DFT results

The reaction Ru(chd)(CO)2* + H2 → Ru(chd)(CO)2(H2) (which leaves the surface) on a-Ta2O5 (4.7 OH nm⁻²) bearing Ru(chd)(CO)2* from Ru(chd)(CO)3 → Ru(chd)(CO)2* + CO (in-plane cell area 1.27 nm²) was studied in HSE06-D3(BJ)//r2SCAN+rVV10 (remark: not checked against measurements; one patch of a glass that a learned potential made; the precursor's own reaction is doubtful; the saddle may be that of another motion; the slab has a lower form), where its transition-state energy relative to the adsorbed state equals 0.59 eV and its TS energy relative to separated reactants equals 0.47 eV. The reaction Si-H* + SnCl4 → Si-SnCl3* + HCl on dimerized Si(100)-(2×1) surface saturated with one H atom per dimer atom (in-plane cell area 1.18 nm²) was studied in optB88-vdW//r2SCAN+rVV10 (remark: r2SCAN+rVV10 missed its lab check on barriers; an approximate top, which may be no true saddle), where its transition-state energy relative to the adsorbed state equals 1.08 eV and its TS energy relative to separated reactants equals 0.58 eV. Within RPBE//r2SCAN+rVV10, the reaction Al(iBu)3 → AlC8H18* + C4H8* + H* (in which further bonds part too; Al(iBu)3 = triisobutylaluminium) on bare (111) face of copper (in-plane cell area 1.48 nm²) (remark: r2SCAN+rVV10 missed its lab check on barriers; a lower path may exist) is found to have a transition-state energy relative to the adsorbed state of 0.99 eV and a TS energy relative to separated reactants of 2.02 eV. Within r2SCAN+rVV10, the reaction RuCpEt(CO)2 → Ru(C5H5)(CO)2* + Et* (RuCpEt(CO)2 = dicarbonyl(cyclopentadienyl)(ethyl)ruthenium) at a full inhibitor layer of butanethiol (bound by BuSH → C4H9S* + ½ H2; 5.6 per nm²) on bare TiN(100) (1.78 nm² cell) (remark: not checked against measurements; from a constrained structure, not a true saddle; its electronic state is in doubt; the reference layer relaxed to a lower form) is found to have a transition-state energy relative to the adsorbed state of 5.55 eV. Within HSE06-D3(BJ)//r2SCAN+rVV10, the reaction WCl4* + H2 → WHCl3* + HCl on amorphous HfO2 with 6.7 OH per nm², carrying the product of WCl5 → WCl4* + Cl* (1.19 nm² cell) (remark: not checked against measurements; one patch of a glass that a learned potential made) is found to have a transition-state energy relative to the adsorbed state of 1.27 eV, a TS energy relative to separated reactants of 1.20 eV, an adsorbed-product state energy with respect to the isolated reactants of 0.85 eV, an energy of the separated products relative to the separated reactants of 1.32 eV and a ΔE_des (gaseous product) of 0.48 eV. The reaction HfCp(NMe2)3 → C11H22HfN3* + H* (by C-H scission; HfCp(NMe2)3 = (cyclopentadienyl)tris(dimethylamido)hafnium) on clean WC(0001) (W-terminated) (in-plane cell area 0.88 nm²) was studied in optB88-vdW//r2SCAN+rVV10 (remark: r2SCAN+rVV10 missed its lab check on barriers; crowded by its periodic images), where its transition-state energy relative to the adsorbed state equals 0.58 eV and its TS energy relative to separated reactants equals -2.55 eV. The reaction C6H11* + H2O → C6H12O + H* at a full inhibitor layer of 3-hexyne (bound by hexyne + H* → C6H11*; 2.7 per nm²) on amorphous MoO3 with an OH density of 4.1 nm⁻², as a model of native Mo oxide (in-plane cell area 1.46 nm²) was studied in rev-vdW-DF2//r2SCAN+rVV10 (remark: r2SCAN+rVV10 missed its lab check on layers' densities and losses; a higher saddle may lie on the way; an unconfirmed saddle; one patch of a glass that a learned potential made), where its transition-state energy relative to the adsorbed state equals 1.84 eV and its TS energy relative to separated reactants equals 1.03 eV. Within r2SCAN+rVV10, the reaction RuO4 → RuO4* (between the inhibitors) at a full inhibitor layer of butanoic acid (bound by nPrCOOH → C4H7O2* + ½ H2; 6.3 per nm²) on bare (0001) face of ruthenium (in-plane cell area 1.57 nm²) (remark: not checked against measurements; the adsorbed precursor is ionized, so this holds only at about one per cell; the inhibitors move aside, over an unknown barrier; the top may be a constrained point on the way into the layer) is found to have a transition-state energy relative to the adsorbed state of 2.54 eV. Within optB88-vdW//r2SCAN+rVV10, the reaction Ru(dmbd)(CO)3 → RuC9H10O3* (in which the surface's O-H bond parts; Ru(dmbd)(CO)3 = tricarbonyl(2,3-dimethylbutadiene)ruthenium) on hydroxylated hexagonal La2O3(0001), with 10.0 OH per nm² (1.20 nm² cell) (remark: r2SCAN+rVV10 missed its lab check on barriers; the slab has a lower form; the surface has many forms, and lower ones may exist) is found to have a transition-state energy relative to the adsorbed state of 0.58 eV and a TS energy relative to separated reactants of -0.32 eV. Within rev-vdW-DF2//r2SCAN+rVV10, the reaction O-H* + MoOCl4 → O-MoCl4(OH)* on hydroxylated rutile SnO2(110) carrying 4.7 terminal OH per nm² and 4.7 bridging OH per nm² (in-plane cell area 1.29 nm²) (remark: r2SCAN+rVV10 missed its lab check on barriers; a lower, reacted state exists; includes a surface proton's move; other bonds change too; sensitive to the slab's thickness; the saddle may be that of another motion) is found to have a transition-state energy relative to the adsorbed state of 0.77 eV. Within r2SCAN+rVV10, the reaction N-H* + Ru(EtCp)2 → N-Ru(EtCp)* + EtCpH (Ru(EtCp)2 = bis(ethylcyclopentadienyl)ruthenium) at a full inhibitor layer of 1,2-ethanedithiol (bound by ethanedithiol + NH2* → C2H5S2* + NH3; 3.4 per nm²) on amorphous Si3N4 with 4.3 NH2 and 4.3 NH per nm² (1.16 nm² cell) (remark: not checked against measurements; an unconfirmed saddle; crowded by its periodic images; its edge-sharing tetrahedra may be unusually reactive; one patch of a glass that a learned potential made; the reference layer relaxed to a lower form; the slab has a lower form) is found to have a transition-state energy relative to the adsorbed state of 3.48 eV. Within optB88-vdW//r2SCAN+rVV10, the reaction C4H4N* + H2 → pyrrole + H* at a full inhibitor layer of pyrrole (bound by pyrrole → C4H4N* + ½ H2; 4.7 per nm²) on bare (110) face of tungsten (in-plane cell area 1.48 nm²) (remark: r2SCAN+rVV10 missed its lab check on layers' densities and losses; a barrierless path may exist; a lower path may exist; the saddle may be that of another motion) is found to have a transition-state energy relative to the adsorbed state of 1.05 eV and a TS energy relative to separated reactants of 0.99 eV. The reaction Ru(acac)2(CO)2 → Ru(acac)2(CO)* + CO* (Ru(acac)2(CO)2 = bis(acetylacetonato)dicarbonylruthenium) on bare Pt(111) (1.67 nm² cell) was studied in rev-vdW-DF2//r2SCAN+rVV10 (remark: r2SCAN+rVV10 missed its lab check on barriers; the adsorbed molecule has a nearly broken bond), where its transition-state energy relative to the adsorbed state equals 0.84 eV. Within HSE06-D3(BJ)//r2SCAN+rVV10, the reaction MoH2(C5H5)* + H2 → MoH3* + CpH on amorphous Al2O3 with 7.2 OH per nm², carrying the product of O-H* + MoCp2H2 → O-MoH2(C5H5)* + CpH (in-plane cell area 1.11 nm²) (remark: not checked against measurements; a lower path may exist; a spin crossing wasn't calculated; one patch of a glass that a learned potential made; the slab has a lower form) is found to have a transition-state energy relative to the adsorbed state of 1.48 eV and a TS energy relative to separated reactants of 1.36 eV. The reaction Mo(PhEt)2 → Mo(PhEt)* + PhEt (Mo(PhEt)2 = bis(ethylbenzene)molybdenum) on OH-terminated a-WO3 (4.1 OH/nm²) as a model for tungsten native oxide (in-plane cell area 1.46 nm²) was studied in r2SCAN+rVV10 (remark: this method missed its lab check on barriers; a lower path may exist; an electron probably moves on adsorption; from a constrained structure, not a true saddle; its electronic state is in doubt; one patch of a glass that a learned potential made; the adsorbed molecule is an ion), where its transition-state energy relative to the adsorbed state equals 1.07 eV. The reaction Ru(PhEt)(Et-chd·H)* + H2 → RuH(PhEt)* + Et-chd·H2 on hydroxylated monoclinic ZrO2(-111), with 4.5 bridging OH per nm², carrying the product of O-H* + Ru(PhEt)(Et-chd) → O-Ru(PhEt)(Et-chd·H)* (in-plane cell area 1.33 nm²) was studied in rev-vdW-DF2//r2SCAN+rVV10 (remark: not checked against measurements; a lower path may exist; its electronic state is in doubt; the saddle may be that of another motion), where its transition-state energy relative to the adsorbed state equals 1.54 eV and its TS energy relative to separated reactants equals 1.35 eV. Within optB88-vdW//r2SCAN+rVV10, the reaction N-H* + RuCp2 → N-Ru(C5H5)* + CpH (RuCp2 = bis(cyclopentadienyl)ruthenium) on amorphous Si2N2O surface model with NH2, OH and NH groups at respective areal densities of 1.7, 3.4 and 3.4 nm⁻² (in-plane cell area 1.18 nm²) (remark: r2SCAN+rVV10 missed its lab check on barriers; its edge-sharing tetrahedra may be unusually reactive; one patch of a glass that a learned potential made; the slab has a lower form) is found to have a transition-state energy relative to the adsorbed state of 2.25 eV and a TS energy relative to separated reactants of 1.36 eV. The reaction HfCp(OMe)3 → C8H13HfO3* + H* (by C-H scission, on the surface's metal atoms; HfCp(OMe)3 = (cyclopentadienyl)trimethoxohafnium) on bare cubic TaN(100), distorted (1.54 nm² cell) was studied in RPBE//r2SCAN+rVV10 (remark: r2SCAN+rVV10 missed its lab check on barriers; a structure isn't fully relaxed; its electronic state is in doubt; the ideal slab's distortion is peculiar to this cell), where its transition-state energy relative to the adsorbed state equals 1.82 eV and its TS energy relative to separated reactants equals 0.54 eV. The reaction Ru(EtCp)2 → C14H17Ru* + H* (by C-H scission, on the surface's metal atoms; Ru(EtCp)2 = bis(ethylcyclopentadienyl)ruthenium) on Mo(110) with a (2×1) overlayer of 0.5 ML O in threefold hollow sites (in-plane cell area 1.12 nm²) was studied in optB88-vdW//r2SCAN+rVV10 (remark: r2SCAN+rVV10 missed its lab check on barriers), where its transition-state energy relative to the adsorbed state equals 0.79 eV and its TS energy relative to separated reactants equals -0.38 eV. The reaction C6H11O* + H* → C6H12O at a full inhibitor layer of 3-hexyne (bound by hexyne + H* → C6H11*; 2.8 per nm²) on wurtzite-type CoO(0001) surface with a bridging OH coverage of 5.7 nm⁻² (model of the native oxide of Co) (in-plane cell area 1.40 nm²) was studied in rev-vdW-DF2//r2SCAN+rVV10 (remark: r2SCAN+rVV10 missed its lab check on layers' densities and losses; the saddle may be that of another motion; this method nearly closes the oxide's gap), where its energy barrier to reaction equals 1.48 eV. Within r2SCAN+rVV10, the reaction C4H12NSi* + H2 → C4H13NSi + H* at a full inhibitor layer of bis(dimethylamino)dimethylsilane (bound by SiMe2(NMe2)2 + H* → SiC4H12N* + C2H7N; 1.9 per nm²) on disordered RuO2 layer on Ru(0001), with 3.8 OH per nm² (a model of ruthenium's native oxide) (1.57 nm² cell) (remark: this method missed its lab check on layers' densities and losses; one patch of a glass that a learned potential made; the reference surface relaxed to a lower form) is found to have a transition-state energy relative to the adsorbed state of 2.01 eV, a TS energy relative to separated reactants of 1.96 eV, an adsorbed-product state energy with respect to the isolated reactants of 0.52 eV, an energy of the separated products relative to the separated reactants of 2.53 eV, a reaction energy between isolated reactants and isolated products, surface annealed of 2.32 eV and a ΔE_des (gaseous product) of 2.01 eV. Within r2SCAN+rVV10, the reaction Mo(CO)2(NO)* + H2 → Mo(CO)(NO)(H2)* + CO on amorphous SiO2 with 4.1 OH per nm², carrying the product of O-H* + Mo(MeCp)(CO)2(NO) → O-Mo(CO)2(NO)* + MeCpH (in-plane cell area 1.45 nm²) (remark: not checked against measurements; one patch of a glass that a learned potential made; the saddle may be that of another motion; the slab has a lower form) is found to have a transition-state energy relative to the adsorbed state of 1.64 eV and a TS energy relative to separated reactants of 1.33 eV. Within optB88-vdW//r2SCAN+rVV10, the reaction Ge-H* + PH2(tBu) → Ge-tBu* + PH3 (PH2(tBu) = (tert-butyl)phosphine) on dimerized Ge(100)-(2×1) surface saturated with one H atom per dimer atom (in-plane cell area 1.28 nm²) (remark: r2SCAN+rVV10 missed its lab check on barriers; from a constrained structure, not a true saddle) is found to have a transition-state energy relative to the adsorbed state of 1.91 eV and a TS energy relative to separated reactants of 1.47 eV. Within rev-vdW-DF2//r2SCAN+rVV10, the reaction O-H* + MoOCl4 → O-MoOCl3* + HCl on Si0.5Ge0.5(100), with OH on each dimer's Si and H on its Ge, on alternate sides of the row (1.22 nm² cell) (remark: r2SCAN+rVV10 missed its lab check on barriers; an electron probably moves on adsorption; one random arrangement of the alloy) is found to have a transition-state energy relative to the adsorbed state of 0.72 eV. The reaction HfCp(NMe2)3 → C11H22HfN3* + H* (by C-H scission; HfCp(NMe2)3 = (cyclopentadienyl)tris(dimethylamido)hafnium) on bare TiC(100) slab (in-plane cell area 1.21 nm²) was studied in optB88-vdW//r2SCAN+rVV10 (remark: r2SCAN+rVV10 missed its lab check on barriers), where its transition-state energy relative to the adsorbed state equals 1.15 eV and its TS energy relative to separated reactants equals -0.45 eV. The reaction Ru(dmbd)(CO)3 → Ru(dmbd)(CO)2* + CO (Ru(dmbd)(CO)3 = tricarbonyl(2,3-dimethylbutadiene)ruthenium) on fully H-covered 4H-SiC(0001) with one adatom on each top Si site (in-plane cell area 0.98 nm²) was studied in HSE06-D3(BJ)//r2SCAN+rVV10 (remark: r2SCAN+rVV10 missed its lab check on barriers; on the hexagonally stacked one of this polytype's two terraces), where its transition-state energy relative to the adsorbed state equals 1.67 eV and its TS energy relative to separated reactants equals 1.09 eV. Within RPBE//r2SCAN+rVV10, the reaction Hf(MeCp)2Me(OMe) → Hf(MeCp)2Me* + OMe* (Hf(MeCp)2Me(OMe) = methoxo(methyl)bis(methylcyclopentadienyl)hafnium) on bare TiSi2 (C54) (001) (in-plane cell area 1.57 nm²) (remark: r2SCAN+rVV10 missed its lab check on barriers; a lower, reacted state exists; the saddle may be that of another motion; the slab has a lower form) is found to have a transition-state energy relative to the adsorbed state of 0.50 eV. Within r2SCAN+rVV10, the reaction RuCp2 → Ru(C5H5)* + C5H5* (RuCp2 = bis(cyclopentadienyl)ruthenium) on bare (111) face of iridium (in-plane cell area 1.02 nm²) (remark: this method missed its lab check on barriers; crowded by its periodic images; from a constrained structure, not a true saddle; the adsorbed molecule has a nearly broken bond) is found to have a transition-state energy relative to the adsorbed state of 1.73 eV. Within r2SCAN+rVV10, the reaction Ru(PhEt)(Et-chd·H)* + H2 → Ru(Et-chd·H)(H2)* + PhEt (with the co-reactant's H-H bond parted) on TiO2 (amorphous, 4.1 OH/nm²) with the adsorbate from O-H* + Ru(PhEt)(Et-chd) → O-Ru(PhEt)(Et-chd·H)* (in-plane cell area 1.46 nm²) (remark: not checked against measurements; a lower path may exist; an approximate top, which may be no true saddle; one patch of a glass that a learned potential made; the precursor's own reaction is doubtful) is found to have a transition-state energy relative to the adsorbed state of 1.28 eV and a TS energy relative to separated reactants of 1.19 eV.